compound	space group	system	method	remark	result
system of one He atom and an unsupported 1H-WS2 monolayer with one vacant S site in its upper face	-	in its physisorption well on the upper side	HSE06-D3(BJ) on r2SCAN+rVV10 geometries	-	computed E_g at Γ (80-atom periodic sheet) 1.94 eV
Br2-induced oxidation in water of the In–Sb linkage in an InCl2(H2O)–SbH2 cluster representing InSb	-	single-step oxidation in 1 M etchant, 3 extra water molecules treated explicitly	ωB97M-V/SMD//B3LYP-D4	this method missed its lab check; rough, as its top isn't a saddle; B3LYP-D4 and ωB97M-V disagree, so the saddle may be misplaced; the metal has fewer neighbors than in many solids, so may react far more easily than its film; the metal may hold too few waters; ωB97M-V's barriers on metals are below measured ones	ΔG‡ component at 25 °C from the electronic energy in vacuum -33.6 kJ mol⁻¹; solvation part of ΔG_act (continuum model, T = 25 °C) 10.9 kJ mol⁻¹; vibrational zero-point term in the activation Gibbs energy at T = 25 °C 5.9 kJ mol⁻¹; thermal correction to ΔH‡ at 25 °C (ZPE not included) -0.8 kJ mol⁻¹; entropic contribution (−TΔS‡) to the Gibbs free energy of activation at 25 °C 61.3 kJ mol⁻¹
gas-phase ion-pair formation e⁻ + Hf(NMe2)(OH) → Hf(OH)⁺ + NMe2⁻ + e⁻	-	-	CCSD(T)//ωB97X-D3(BJ)	not checked against measurements	thermochemical threshold at 0 K 9.97 eV
reaction Ti(CH3)2Cp2* → Ti(cyclo[CCHCHCHCH])(CH3)2(Cp)* + H* on Al-terminated Al3Ti(110) precovered with 2.7 CH3CH(CH2)CH3 per nm²	-	slab area 1.87 × 10⁻¹⁴ cm² per cell	harmonic transition-state theory on r2SCAN+rVV10//rev-vdW-DF2	the same calculation in rev-vdW-DF2 missed its lab check on clean surfaces' barriers; the barrier may be too high, as the path starts above the reactants' lowest state; may be too fast, as any rise to the separated fragments isn't counted	common logarithm of the reaction probability per surface collision from the gas phase at 300 °C, layer blocking not included -11.6
intermediate formed when AlH(CH3)2 undergoes gas-phase ligand exchange with BH3 to yield AlH2(CH3) and BH2CH3	-	in the singlet state, with the new bonds and those yet to be cleaved	ωB97X-D3(BJ)	-	B–C distance (bond formed in the reaction) 1.70 Å; MBO(B–C) for the bond formed during the reaction 0.82
W	Im-3m	surface step with line direction [001] on the (110) plane, unreconstructed, monatomic step, from vicinal (310), terrace width 4.5 Å	r2SCAN+rVV10 on rescaled PBEsol geometries	this method missed its lab check	step energy per repeat unit along the edge 960 meV; step energy per unit length 303.0 meV/Å
Al substituting for Ga, with H added, near the a-Al2O3/a-InGaZnO4 interface	-	z = 6.3 Å into amorphous InGaZnO4, with z = 0 at interface 1	r2SCAN	one site in one model; includes a wider rearrangement of the stack; not checked against measurements	H binding energy with E_F at the valence band edge of a-InGaZnO4 (free-atom reference, positive = bound) 4.85 eV; energy gain on capture of a free H atom (positive if bound), Fermi level at the centre of the a-InGaZnO4 gap 4.10 eV; E_b(H) at E_F = E_C of a-InGaZnO4 (vs. free H atom, E_b > 0 means bound) 3.34 eV
amorphous SiO2 with 4.1 OH per nm²	-	reaction O-H* + Ge2H6 → O-GeH3* + GeH4, 1.45 nm² cell	r2SCAN+rVV10	one patch of a glass that a learned potential made; the slab has a lower form	length of the new Ge-O bond in the product 1.79 Å
wurtzite GaN with Sc on 41.7% of the cation sites	-	(0001) film at +3% biaxial strain, one quasi-random Ga28Sc20N48 cell, uniform polarization reversal through the layered hexagonal structure	r2SCAN+rVV10	not checked against measurements	transition-state energy for polarization switching, relative to the initial polar state 117.1 meV per formula unit; ΔE(reversed − initial), same dopant site occupancy -1.3 meV per formula unit
cation-terminated In0.5Ga0.5As(001) capped with Al2O3	-	O atom (bonded to 2 Al at 1.72 to 1.74 Å with an angle of 149°; 1.6 Å from the defect's centre; 5.1 Å into the amorphous Al2O3 from the interface) at an O vacancy (charge +2; 4.5 Å into the amorphous Al2O3 from the interface) in a stack	r2SCAN ΔSCF on HSE06 geometries	atoms' shifts narrowly missed their lab check; one small model of the interface; the alloy is an ordered stand-in	O 1s core-level shift relative to the same atom in the defect-free structure 0.69 eV
amorphous Ga-Zn-O with Ga:Zn = 5:1	-	O vacancy holding one H (charge 0; as H on metal; the missing O was bonded to 2 Ga and 1 Zn; nearest metals Ga at 1.8 Å, Ga at 2.0 Å, Zn at 2.4 Å, Ga at 3.1 Å and Ga at 3.1 Å)	LAK on r2SCAN geometries	not checked against measurements; a learned potential made the glass; this form is never the stable one in HSE06	overall ESR hyperfine broadening from In, Ga and H nuclei (standard deviation σ) 43.5 mT; square root of the second central moment of the full EPR spectrum due to In, Ga and H hyperfine interactions without the nucleus contributing most 20.3 mT; spin PR (fraction of the ~170-atom supercell) 0.046
free pair of neutral hafnium and platinum atoms	-	state: lowest found, energy reference: free atoms	scalar-relativistic PBE0	not checked against measurements	interaction potential at an internuclear distance of 0.45 Å 7421.4 eV; interaction potential at an internuclear distance of 0.5 Å 5219.0 eV; interaction potential at an internuclear distance of 0.6 Å 2635.3 eV; interaction potential at an internuclear distance of 0.7 Å 1430.9 eV; interaction potential at an internuclear distance of 0.8 Å 811.5 eV; interaction potential at an internuclear distance of 0.9 Å 472.7 eV
L12 Al3Sc	Pm-3m	In on Sc's site	PBEsol	not checked against measurements	isotropic elastic dipole (positive for lattice expansion) 5.5 eV
aqueous half-reaction [WO(OH)2(H2O)3]²⁺ + H⁺ + e⁻ ⇌ [WO(OH)(H2O)4]²⁺	-	-	PBE0-D3(BJ)/SMD//B3LYP-D4 with 12 explicit outer waters	the method's mean absolute error on like measurements is 0.19 V	standard reduction potential vs. SHE -0.07 V
surface reaction Rh(CH2CHCH2)3* + H* ⟶ Rh(CH2CHCH2)2* + CH3CHCH2* on the Rh(111) slab	-	-	RPBE//rev-vdW-DF2	only an estimate, as no saddle converged	E_TS − E_IS, with the reactants adsorbed separately as the initial state 0.43 eV
a Si dangling bond (backed by two Si and one O) near the interface of HfO2/SiO2 on Si(001)	-	0.5 Å into the Si from interface 4, the lower (001) face of Si against SiO2	HSE06	one site in one model; this method failed its lab check	effective correlation energy U for defect charge q = 0 0.85 eV